Calculated properties

| compound | case | method | remark | E° vs SHE [V] |
|---|---|---|---|---|
| aqueous half-reaction [Sn(H2PO4)(OH)3(H2O)2] + 2 e⁻ ⇌ [Sn(HPO4)(OH)2]²⁻ + 3 H2O | ligand, in any protonation state: phosphate | ωB97M-V/C-PCM//B3LYP-D4 with no outer waters and a literature proton hydration energy | the same calculation in ωB97M-V/SMD missed its lab check | -0.05 |
| aqueous half-reaction [Fe(CH3N5)(OH)(H2O)4]²⁺ + e⁻ ⇌ [Fe(CH2N5)(H2O)5]⁺ | ligand, in any protonation state: 5-aminotetrazolate | PBE0-D3(BJ)/SMD//B3LYP-D4 with 12 explicit outer waters | the method's mean absolute error on like measurements is 0.19 V | 0.77 |
| aqueous half-reaction [MoOF2(OH)2]⁻ + H2O + e⁻ ⇌ [MoF2(OH)4]²⁻ | - | r2SCAN-D4/SMD//B3LYP-D4 with 12 explicit outer waters | the method's mean absolute error on like measurements is 0.30 V | -0.91 |
| the aqueous half-reaction [PtCl2(OH)3(H2O)]⁻ + 2 H⁺ + 2 e⁻ ⇌ [PtCl2(OH)(H2O)]⁻ + 2 H2O | - | LC-ωPBE-D3(BJ)/SMD//B3LYP-D4 with no outer waters | the same calculation in ωB97M-V/SMD missed its lab check; the method's mean absolute error on like measurements is 0.44 V | 1.17 |